Calculated properties

scalar-relativistic r²SCAN gives an isolated pair of neutral Sc and Ga atoms (lowest electronic state found, head-on collision, by centre-of-mass energy) (remark: not checked against measurements) a closest-approach distance at 1000 eV of 0.523 Å and a closest-approach distance at 3000 eV of 0.3584 Å.
scalar-relativistic CCSD(T) gives an isolated neutral F–Te atom pair (head-on approach along the lowest potential curve found, at the stated c.m. energy) (remark: not checked against measurements) a closest-approach distance at 1 eV of 1.495 Å, a closest-approach distance at 3 eV of 1.441 Å, a closest-approach distance at 10 eV of 1.325 Å, a closest-approach distance at 30 eV of 1.163 Å, a closest-approach distance at 100 eV of 0.945 Å and a closest-approach distance at 300 eV of 0.711 Å.